First-principles data

Q: What does r2SCAN+rVV10 give for K3SnBr6 [R-3]?
A: The electrons per atom (filled shells, K 3p) is 6.0, the band centre from the valence band top (filled shells, K 3p) is -13.15 eV, the electrons per atom (filled shells, Sn 5s) is 1.6, the band centre from the valence band top (filled shells, Sn 5s) is -6.20 eV, the electrons per atom (filled shells, Sn 5p) is 1.7 and the electrons per atom (filled shells, Br 4p) is 5.6.

Q: What does DFT (r2SCAN) give for Fe2Co [C2/m]?
A: The field gradient Vzz (Co) is -1.35 ×10²¹ V/m², the field gradient's asymmetry (Co) is 0.01, the quadrupole coupling size (Co) is 13.7 MHz and the highest NQR line (Co) is 2.93 MHz.

Task: estimate the r2SCAN+rVV10 result for Nb2WSe4S2 [R3m].
Answer: bulk modulus 51 GPa

Task: estimate the DFT (r2SCAN) result for BaFeZnGa2 [P4/mmm].
Answer: states at the Fermi level 0.14 per eV per atom

Q: What does DFT (r2SCAN) give for Pr₇Ni₃ [P6₃mc]?
A: The colour CIELAB (L*) is 83, the colour CIELAB (a*) is -2, the colour CIELAB (b*) is 1 and the colour CIELAB (C*) is 3.

Task: estimate the DFT (r2SCAN) result for RhPd2PtSn2 [Pmc21] (remark: metallic, and in good metals electrons carry most of the heat).
Answer: bulk over shear modulus 3.72, longitudinal sound speed 4.19 km/s, transverse sound speed 1.86 km/s, mean sound speed 2.10 km/s, Debye temperature 245 K and minimum lattice thermal conductivity 0.68 W/(m K)

Task: estimate the DFT (r2SCAN) result for CeB4 [P4/mbm].
Answer: states at the Fermi level 0.56 per eV per atom

Q: What does r2SCAN+rVV10 give for K₃Np₂ZrS₆ [C2/m]?
A: The states at Fermi level with spin-orbit coupling is 0.30 per eV per atom.